Formula	System	Theory	Remark	+1/0 CTL referenced to the 4H-SiC VBM [eV]
an O vacancy with added H and OH near the interface of nitrided SiO2 on the polar faces of 4H-SiC	0.9 Å into the amorphous SiO2 from interface 1, the Si face, (0001), of 4H-SiC against nitrided SiO2	DFT-r2SCAN	one site in one model; one charge is only metastable; a lower structure may be missing; its rebonding leaves an atom further out short of a bond; the defect moves or rebonds away from this site; the same calculation in HSE06 missed its lab check	-0.67